HfO2 (Pca21), C on O's site, on the O site with 4 Hf neighbours at a mean 2.18 Å, net spin 0 μB at charge +2 and 1 μB at charge +1, in a metastable form at charge +1 by HSE06 (remark: it has rearranged away from the named sites) => configuration coordinate displacement ΔQ for the +2/+1 transition 3.46 amu^½ Å, largest shift in atomic position between the relaxed +2 and +1 charge states 0.16 Å